DFT results

Within r2SCAN+SOC, P substituting for Sn (site 2 of 4) in Sn2GeSi2 [P1] (1 in 12) (remark: doubtful: it includes the strain energy of another functional's geometry) is found to have a substitutional energy of 0.38 eV.

Al-site Ta (next to 3 C) in rhombohedral Al8C3N4 [R-3m, no. 166] (1 in 24) was studied in hybrid DFT (HSE06), where its substitutional energy equals 1.03 eV.

Within r2SCAN+SOC, C-site B (site 1 of 3) in rhombohedral Nb2V2C3 [R3m, no. 160] (1 in 12) is found to have a substitutional energy of 0.48 eV.

Si-site Se in trigonal Mg2SiO4 (magnesium orthosilicate) [P-3m1, no. 164] (1 in 6) was studied in PET-OMat-S (machine-learned potential), where its substitutional energy equals 7.65 eV.

Within hybrid DFT (HSE06), Ga-site Cu in tetragonal La2Au4GaGe3 [P-4m2, no. 115] (1 in 4) is found to have a substitutional energy of 0.59 eV.

Cd-site Cu in orthorhombic ordered Cd0.25Zn0.75O [Pmn21, no. 31] (1 in 4) was studied in r2SCAN+D3(BJ)-ATM, where its substitutional energy equals 1.79 eV.

Within DFT-PBEsol, Fe substituting for Sn (7-fold site) in Ru3Sn7 [Im-3m] (1 in 28) is found to have a substitutional energy of 1.89 eV.

Within DFT-PBEsol, Al-site Cu in MoSi2-type Au2Al [I4/mmm, no. 139] (1 in 9) is found to have a substitutional energy of 1.02 eV.